Simulation summary

## Ba₃SrH₆Br₂ (#8)
WC results
remark: doubtful: it includes the strain energy of another functional's geometry
energy of mixing from Ba2H3Br and Sr2H3Br in the P-3m1 structure: 5.382 meV/atom